With scalar-relativistic Hartree-Fock, we obtain for a neutral Li atom interacting with a neutral Xe atom in vacuum (for the lowest-energy unrestricted determinant found) (remark: unlike r2SCAN's) a net number of unpaired spins (0.125 Å apart) of 3.

With scalar-relativistic r²SCAN, we obtain for an isolated pair of neutral Y atoms (lowest electronic state found, spin-unrestricted) a net number of unpaired spins (0.7 Å apart) of 2, a net number of unpaired spins (0.8 Å apart) of 2, a net number of unpaired spins (0.9 Å apart) of 2, a net number of unpaired spins (1 Å apart) of 2, a net number of unpaired spins (1.1 Å apart) of 0.00 and a net number of unpaired spins (1.2 Å apart) of 4.